Simulation summary

* ZrSe₂ (P-3m1, #164): PBE+D3(BJ) lattice constant a 3.740 Å, c 6.029 Å, mass density 5.666 g cm⁻³, average nearest-neighbor distance ⟨dNN⟩ 2.686 Å, mean nearest-neighbour (NN) distance of zirconium for a coordination number of 6 2.686 Å [lab value: a = 3.77, c = 6.14 Å (CdI2 type), density 5.48 g/cm³ (hexagonal)]
* ordered Ga₀.₂Al₀.₈Sb (100) (Imm2, #44), 6.5 Å thick layer: PBE (remark: doubtful) work function φ 4.67 eV
* YAl₃PN₃ (Cm, #8): PBEsol hole effective mass (harmonic mean over directions) 0.405 m0, alloy formation enthalpy from the Cm parent compounds YAl₃N₄ and YAl₃P₄ -57.80 meV/atom
* Ga4Se3S (P3m1), P substituting for Se (site 2 of 3), 1 in 12: LDA (remark: doubtful) total magnetic moment per cell 0.000 Bohr magnetons, highest spin magnetic moment among all atomic sites 0.000 Bohr magnetons
* CuSn₄ (Ccce, #68): PBE+D3(BJ) (remark: without LO-TO splitting) maximum zone-center phonon frequency (no LO-TO splitting) 153 cm-1
* ordered Mg₀.₈Zn₀.₂O (R-3m, #166), gold-on-magnesium substitution (Au_{Mg}) (site 2 of 2), site fraction 1/16: PET-OMat-S (machine-learned potential) substitutional energy 7.48 eV
* ordered SnS₁.₅Se₀.₅ (Cm, #8): RPBE+D3+SOC (remark: doubtful: it includes the strain energy of another functional's geometry) enthalpy of formation -0.43 eV/atom
* TiMoC (P3m1, #156), nitrogen-on-carbon substitution (N_{C}), site fraction 1/9: vdW-DF mean density of states in a window of roughly ±0.4 eV centred on EF 0.565 states/eV per atom
* Cd3SeTe2 (I-4m2), neutral Cd vacancy (next to 4 Te), 30-atom cell: PBEsol average nearest-neighbor outward relaxation at the defect site -0.340 Å, largest displacement of a host atom 0.343 Å
* CoAgCu (P2₁/m, #11): EAM (force field) Voigt–Reuss–Hill shear modulus 38.83 GPa, Young's modulus E in the Hill approximation 106.2 GPa
* MoSi₂C₃ (Imm2, #44): PET-OMat-S (machine-learned potential) lowest ω_opt(Γ) (< 0 if imaginary) 150.3 cm-1
* ordered Zr₀.₂₅Ti₀.₇₅Si (Pmmm, #47): PBE mean density of states in a window of roughly ±0.4 eV centred on EF 0.595 states/eV per atom
* FeBr₃ (R-3, #148), neutral interstitial bromine (Brᵢ), in the bromine-rich limit, using a cell of 32 atoms: LDA (remark: doubtful: it includes the strain energy of another functional's geometry) formation energy E_f 0.13 eV
* H2ZnSiO4 (Pm), Al substituting for Si, 1 in 4: PBEsol substitutional energy 0.47 eV
* HfSn (R-3m), (11-20) surface, 11.2 Å film: PBEsol surface energy γ 1.31 J m-2
* GaAl₂Sb₃ (010) (Imm2, #44), 13.0 Å thick layer: HSE06 ionization potential (IP) 5.12 eV